DFT results

tetragonal VCu5Al2 in P4/mmm, no. 123
functional: DFT-r2SCAN
magnetic moment: 0.00 μB per atom

trigonal CsHg(SO4)2 in P-3, no. 147
functional: DFT-r2SCAN
magnetic moment: 0.08 μB per atom

tetragonal Ba5Bi3O in I4/mcm, no. 140
functional: r2SCAN+rVV10
magnetic moment: 0.00 μB per atom

Ba8Ag2Au in C2/m
functional: DFT-r2SCAN
magnetic moment: 0.05 μB per atom

orthorhombic K2NaTiF6 in Immm, no. 71
functional: r2SCAN+U
magnetic moment: 0.10 μB per atom

monoclinic Fe3NiP8 in P2/m, no. 10
functional: DFT-r2SCAN
magnetic moment: 0.00 μB per atom

monoclinic Ag2MnFe2(PO4)3 in C2/c, no. 15
functional: r2SCAN+U
magnetic moment: 0.00 μB per atom

NaZnMoF6 in P-31c
functional: r2SCAN+U
magnetic moment: 0.00 μB per atom

orthorhombic AgF3 in Pnma, no. 62
functional: DFT-r2SCAN
magnetic moment: 0.00 μB per atom

trigonal ZrMo3Fe8 in P3m1, no. 156
functional: DFT-r2SCAN
magnetic moment: 1.72 μB per atom

monoclinic Na2FeRhO4 in P2/m, no. 10
functional: r2SCAN+U
magnetic moment: 0.00 μB per atom

tetragonal YMnIn5 in P4/mmm, no. 123
functional: DFT-r2SCAN
magnetic moment: 0.00 μB per atom

AgNiF3 in Pnma
functional: r2SCAN+U
magnetic moment: 0.00 μB per atom

tetragonal V2Co2Pt in P4/mbm, no. 127
functional: DFT-r2SCAN
magnetic moment: 0.00 μB per atom

triclinic Ag2PdAuCl8 in P-1, no. 2
functional: r2SCAN+rVV10
magnetic moment: 0.08 μB per atom

orthorhombic KNiPaO4 in Imma, no. 74
functional: r2SCAN+U
magnetic moment: 0.00 μB per atom

monoclinic MnNi2Pt8 in C2/m, no. 12
functional: DFT-r2SCAN
magnetic moment: 0.75 μB per atom

hexagonal LiBaMnH6 in P-6m2, no. 187
functional: DFT-r2SCAN
magnetic moment: 0.33 μB per atom

Co4In in I4/m
functional: DFT-r2SCAN
magnetic moment: 1.35 μB per atom

tetragonal PuIr2Si2 in P4/nmm, no. 129
functional: DFT-r2SCAN
magnetic moment: 0.00 μB per atom

trigonal KTlPaI6 in P-31c, no. 163
functional: r2SCAN+rVV10
magnetic moment: 0.00 μB per atom

orthorhombic SrCoHf2N4 in Cmcm, no. 63
functional: DFT-r2SCAN
magnetic moment: 0.00 μB per atom

tetragonal BaAg2CrS4 in I-42m, no. 121
functional: DFT-r2SCAN
magnetic moment: 0.00 μB per atom

cubic Sr4Cu in Pm-3m, no. 221
functional: DFT-r2SCAN
magnetic moment: 0.03 μB per atom

Li2NbVS4 in P-6m2
functional: DFT-r2SCAN
magnetic moment: 0.00 μB per atom

orthorhombic YRu2GaC in Cmcm, no. 63
functional: DFT-r2SCAN
magnetic moment: 0.07 μB per atom

TiCoRhPt in Pmmm
functional: DFT-r2SCAN
magnetic moment: 0.41 μB per atom

triclinic Cu2Mg7O9 in P-1, no. 2
functional: DFT-r2SCAN
magnetic moment: 0.00 μB per atom

cubic V6FeGa in Pm-3, no. 200
functional: DFT-r2SCAN
magnetic moment: 0.09 μB per atom

tetragonal MgNiF4 in I4_1md, no. 109
functional: r2SCAN+U
magnetic moment: 0.00 μB per atom

trigonal Rb3TlOs2O8 in P-3m1, no. 164
functional: DFT-r2SCAN
magnetic moment: 0.00 μB per atom

ZrMnFe in Pm
functional: DFT-r2SCAN
magnetic moment: 0.70 μB per atom